Calculated properties

| formula | case | functional | remark | log10 of the reactive uptake coefficient at 300 °C, excluding site blocking by the layer |
|---|---|---|---|---|
| Ru(CO)4* → Ru(CO)3* + CO* on Ru(0001) with 3.9 CO/nm² preadsorbed | 1.02 nm² of surface per periodic cell | harmonic transition-state theory on rev-vdW-DF2 | this method missed its lab check on clean surfaces' barriers; the barrier may be far too high, as the top wasn't joined to the reactant; no saddle, as the path falls straight to the products; may be too fast, as any rise to the separated fragments isn't counted | 0.0 |
| reaction H2* → 2 H* on Mo(110) precovered with 2.3 PhEt per nm² | 1.75 nm² cell, PhEt: ethylbenzene | harmonic transition-state theory on r2SCAN+rVV10//rev-vdW-DF2 | the same calculation in rev-vdW-DF2 missed its lab check on clean surfaces' barriers; any barrier to entering the layer is left out | 0.0 |